amorphous In-Ga-Zn-O (In:Ga:Zn = 2:3:1), O atom (bonded to 1 In, 1 Ga and 1 Zn; 3.64 Å from the defect) at interstitial H (charge -1; as a hydroxyl; nearest metals Ga at 2.4 Å, Ga at 2.5 Å, In at 2.6 Å, Ga at 2.8 Å and In at 3.2 Å) / r2SCAN (remark: such values missed their lab check; a learned potential made the glass; the structure isn't a minimum in HSE06; metals trap two of the electrons, and in HSE06 such forms are almost never as stable as charge +1) / quadrupole coupling C_Q of ¹⁷O 5.45 MHz / field-gradient asymmetry η 0.26
amorphous Ga-Zn-O with Ga:Zn = 1:2, O atom (bonded to 2 Ga and 2 Zn; 3.91 Å from the defect) at an O vacancy holding one H (charge -1; as H on metal; the missing O was bonded to 1 Ga and 2 Zn; nearest metals Zn at 1.3 Å, Zn at 2.0 Å, Ga at 2.7 Å, Ga at 3.2 Å and Ga at 3.4 Å) / r2SCAN (remark: such values missed their lab check; a learned potential made the glass; metals trap two of the electrons, and in HSE06 such forms are almost never as stable as charge +1) / quadrupole coupling C_Q of ¹⁷O -2.65 MHz / field-gradient asymmetry η 0.52
amorphous In-Ga-O with In:Ga = 1:2, O atom (bonded to 1 In and 2 Ga; 3.71 Å from the defect) at interstitial H (charge +1; as a hydroxyl; nearest metals Ga at 2.4 Å, In at 2.8 Å, Ga at 2.8 Å, In at 3.0 Å and Ga at 3.1 Å) / r2SCAN (remark: such values missed their lab check; a learned potential made the glass) / quadrupole coupling C_Q of ¹⁷O 5.62 MHz / field-gradient asymmetry η 0.66
amorphous In-Zn-O with In:Zn = 1:3, O atom (neighbours Zn at 1.95 Å (which has 3 O), Zn at 1.98 Å (4 O), Zn at 2.10 Å (3 O), In at 2.22 Å (6 O), Zn at 2.41 Å (4 O); 2.23 Å from the defect) at an O vacancy with one H 3.7 Å away (charge -1; as H on metal; the missing O was bonded to 4 Zn; the metals nearest to the vacant site are Zn at 1.3 Å, Zn at 1.7 Å, Zn at 1.7 Å, Zn at 2.8 Å and In at 3.3 Å) / r2SCAN (remark: such values missed their lab check; a learned potential made the glass; it may ionize in a larger cell; metals trap two of the electrons, and in HSE06 such forms are almost never as stable as charge +1; includes a lasting rearrangement of the glass; the sign means little, as η is near 1) / quadrupole coupling C_Q of ¹⁷O -1.96 MHz / field-gradient asymmetry η 0.82
amorphous In-Ga-Zn-O (In:Ga:Zn = 3:2:1), O atom (of a hydroxyl; neighbours Ga at 2.04 Å (which has 5 O), In at 2.23 Å (6 O), In at 2.32 Å (6 O); H at 0.969 Å; 0.97 Å from the defect) at interstitial H (charge -1; as a hydroxyl; nearest metals Ga at 2.5 Å, In at 2.7 Å, In at 2.9 Å, In at 2.9 Å and In at 3.0 Å) / LAK on r2SCAN geometries (remark: such values missed their lab check; a learned potential made the glass; it may ionize in a larger cell; metals trap two of the electrons, and in HSE06 such forms are almost never as stable as charge +1; includes a lasting rearrangement of the glass) / quadrupole coupling C_Q of ¹⁷O -7.04 MHz / field-gradient asymmetry η 0.50
amorphous In-Ga-O with In:Ga = 1:1, O atom (bonded to 3 In and 1 Ga at 1.99 to 2.26 Å) (the lower in coupling of 2 such), defect-free, quenched sample 6 / HSE06 on r2SCAN geometries (remark: such values missed their lab check; a learned potential made the glass) / quadrupole coupling C_Q of ¹⁷O -2.05 MHz
amorphous Ga-Zn-O with Ga:Zn = 1:1, O atom (bonded to 1 Ga and 3 Zn; 2.87 Å from the defect) at an O vacancy holding one H (charge +1; as H on metal; the missing O was bonded to 2 Ga and 1 Zn; nearest metals Ga at 1.8 Å, Zn at 2.1 Å, Ga at 2.8 Å, Zn at 2.9 Å and Ga at 3.2 Å) / HSE06 on r2SCAN geometries (remark: such values missed their lab check; a learned potential made the glass; the sign means little, as η is near 1) / quadrupole coupling C_Q of ¹⁷O -4.26 MHz
amorphous In-Ga-O with In:Ga = 3:1, O atom (bonded to 3 In and 1 Ga; 3.00 Å from the defect) at an O vacancy holding one H (charge +1; as H on metal; the missing O was bonded to 4 In; nearest metals In at 2.2 Å, In at 2.4 Å, In at 2.6 Å, In at 2.7 Å and Ga at 2.9 Å) / HSE06 on r2SCAN geometries (remark: such values missed their lab check; a learned potential made the glass) / quadrupole coupling C_Q of ¹⁷O 1.79 MHz
amorphous In-Ga-O with In:Ga = 2:1, O atom (bonded to 2 In and 1 Ga at 1.92 to 2.15 Å), defect-free, quenched sample 5 / HSE06 on r2SCAN geometries (remark: such values missed their lab check; a learned potential made the glass) / quadrupole coupling C_Q of ¹⁷O 4.17 MHz
amorphous Ga-Zn-O with Ga:Zn = 5:1, O atom (bonded to 3 Ga; 2.66 Å from the defect) at an O vacancy (charge 0; the missing O was bonded to 3 Ga; nearest metals Ga at 1.5 Å, Ga at 1.5 Å, Ga at 2.4 Å, Ga at 2.9 Å and Ga at 3.3 Å) / r2SCAN (remark: such values missed their lab check; a learned potential made the glass) / quadrupole coupling C_Q of ¹⁷O 5.87 MHz / field-gradient asymmetry η 0.39
amorphous In-Zn oxide (In:Zn = 2:1), O atom (bonded to 4 Zn at 1.92 to 1.99 Å), defect-free, quenched sample 3 / HSE06 on r2SCAN geometries (remark: such values missed their lab check; a learned potential made the glass; the sign means little, as η is near 1) / quadrupole coupling C_Q of ¹⁷O -1.10 MHz
amorphous In-Ga-Zn oxide (In:Ga:Zn = 4:1:1), O atom (bonded to 4 In at 2.12 to 2.26 Å), defect-free, quenched sample 5 / HSE06 on r2SCAN geometries (remark: such values missed their lab check; a learned potential made the glass) / quadrupole coupling C_Q of ¹⁷O 2.45 MHz
amorphous In-Zn-O with In:Zn = 5:1, O atom (bonded to 3 In; 2.70 Å from the defect) at an O vacancy (charge +2; the missing O was bonded to 3 In; nearest metals In at 2.3 Å, In at 2.4 Å, In at 2.4 Å, In at 3.2 Å and In at 3.5 Å) / HSE06 on r2SCAN geometries (remark: such values missed their lab check; a learned potential made the glass) / quadrupole coupling C_Q of ¹⁷O -3.03 MHz
amorphous In-Ga-O with In:Ga = 1:5, O atom (bonded to 3 Ga; 3.63 Å from the defect) at interstitial H (charge -1; as a hydroxyl; nearest metals Ga at 2.5 Å, Ga at 2.5 Å, Ga at 2.6 Å, Ga at 2.6 Å and Ga at 3.0 Å) / HSE06 on r2SCAN geometries (remark: such values missed their lab check; a learned potential made the glass; metals trap two of the electrons, and in HSE06 such forms are almost never as stable as charge +1) / quadrupole coupling C_Q of ¹⁷O 5.58 MHz
amorphous In-Ga-Zn oxide (In:Ga:Zn = 2:1:1), O atom (bonded to 2 In and 2 Zn; 2.61 Å from the defect) at an O vacancy with one H 2.1 Å away (charge -1; as H on metal; the missing O was bonded to 2 Ga and 1 Zn; the metals nearest to the vacant site are Ga at 1.6 Å, Zn at 1.9 Å, Ga at 1.9 Å, Ga at 2.7 Å and Zn at 3.4 Å) / LAK on r2SCAN geometries (remark: such values missed their lab check; a learned potential made the glass; it may ionize in a larger cell; metals trap two of the electrons, and in HSE06 such forms are almost never as stable as charge +1) / quadrupole coupling C_Q of ¹⁷O 1.70 MHz
amorphous In-Ga-Zn-O (In:Ga:Zn = 1:4:1), O atom (bonded to 1 In and 2 Ga; 3.64 Å from the defect) at interstitial H (charge +1; as a hydroxyl; nearest metals Ga at 2.2 Å, Zn at 2.4 Å, Ga at 2.7 Å, In at 2.8 Å and In at 2.9 Å) / HSE06 on r2SCAN geometries (remark: such values missed their lab check; a learned potential made the glass) / quadrupole coupling C_Q of ¹⁷O -4.97 MHz
Ga2O3 with an amorphous structure, O atom (bonded to 3 Ga; 3.09 Å from the defect) at an O vacancy with one H 2.5 Å away (charge -1; as H on metal; the missing O was bonded to 3 Ga; the metals nearest to the vacant site are Ga at 1.1 Å, Ga at 1.6 Å, Ga at 2.5 Å, Ga at 3.1 Å and Ga at 3.4 Å) / r2SCAN (remark: such values missed their lab check; a learned potential made the glass; metals trap two of the electrons) / quadrupole coupling C_Q of ¹⁷O 5.71 MHz / field-gradient asymmetry η 0.27
amorphous In-Ga-Zn oxide (In:Ga:Zn = 10:1:1), O atom (bonded to 3 In; 3.02 Å from the defect) at an O vacancy holding one H (charge -1; as H on metal; the missing O was bonded to 3 In and 1 Ga; nearest metals In at 1.8 Å, Ga at 1.9 Å, In at 2.4 Å, In at 2.8 Å and In at 3.4 Å) / HSE06 on r2SCAN geometries (remark: such values missed their lab check; a learned potential made the glass; it may ionize in a larger cell; metals trap two of the electrons, and in HSE06 such forms are almost never as stable as charge +1) / quadrupole coupling C_Q of ¹⁷O 6.14 MHz
amorphous In-Ga-Zn-O (In:Ga:Zn = 5:1:3), O atom (bonded to 3 In and 1 Zn; 3.13 Å from the defect) at interstitial H (charge -1; as a hydroxyl; nearest metals In at 2.5 Å, In at 2.5 Å, Zn at 2.5 Å, In at 2.6 Å and In at 2.7 Å) / HSE06 on r2SCAN geometries (remark: such values missed their lab check; a learned potential made the glass; it may ionize in a larger cell; metals trap two of the electrons, and in HSE06 such forms are almost never as stable as charge +1; includes a lasting rearrangement of the glass) / quadrupole coupling C_Q of ¹⁷O 2.07 MHz
amorphous phase of InGaZnO4 (3 K/ps quench), O atom (bonded to 1 In and 3 Zn; 3.33 Å from the defect) at interstitial H (charge -1; as H on metal; nearest metals Ga at 1.8 Å, In at 1.9 Å, Ga at 2.6 Å, In at 2.8 Å and Zn at 3.5 Å) / HSE06 on r2SCAN geometries (remark: such values missed their lab check; a learned potential made the glass; usually not the lowest form at this charge; includes a lasting rearrangement of the glass) / quadrupole coupling C_Q of ¹⁷O -3.52 MHz
amorphous In-Ga-Zn oxide (In:Ga:Zn = 1:2:1), O atom (of a hydroxyl; neighbours Ga at 1.89 Å (which has 5 O), Ga at 2.05 Å (5 O); H at 1.001 Å; 1.0 Å from the defect) at interstitial H (charge +1; as a hydroxyl; nearest metals Ga at 2.4 Å, Ga at 2.4 Å, Zn at 2.6 Å, Zn at 2.7 Å and In at 2.8 Å) / r2SCAN (remark: such values missed their lab check; a learned potential made the glass) / quadrupole coupling C_Q of ¹⁷O 4.95 MHz / field-gradient asymmetry η 0.77
amorphous Ga-Zn oxide (Ga:Zn = 2:1), O atom (bonded to 1 Ga and 3 Zn at 1.89 to 2.33 Å), defect-free, quenched sample 7 / r2SCAN (remark: such values missed their lab check; a learned potential made the glass) / quadrupole coupling C_Q of ¹⁷O 3.68 MHz / field-gradient asymmetry η 0.34
amorphous In-Ga-Zn-O (In:Ga:Zn = 1:1:2), O atom (bonded to 1 In and 2 Zn at 1.89 to 2.13 Å), defect-free, quenched sample 8 / HSE06 on r2SCAN geometries (remark: such values missed their lab check; a learned potential made the glass) / quadrupole coupling C_Q of ¹⁷O -2.95 MHz